When C on O's site next to interstitial H in bixbyite In2O3 (space group Ia-3) (charge +1) is calculated with r2SCAN (remark: such values missed their lab check, which had only other elements), the initial-state In 3d binding-energy shift from the perfect crystal (one atom 2.2 Å from the defect's centre) is 0.28 eV, the initial-state In 3d binding-energy shift from the perfect crystal (one atom 2.4 Å from the defect's centre, the lower in value of 2 sorts there) is 0.29 eV, the initial-state In 3d binding-energy shift from the perfect crystal (one atom 2.4 Å from the defect's centre, the higher in value of 2 sorts there) is 0.58 eV, the initial-state In 3d binding-energy shift from the perfect crystal (one atom 3.0 Å from the defect's centre) is 0.70 eV, the initial-state In 3d binding-energy shift from the perfect crystal (one atom 3.4 Å from the defect's centre) is 0.35 eV and the initial-state In 3d binding-energy shift from the perfect crystal (one atom 4.5 Å from the defect's centre) is 0.64 eV.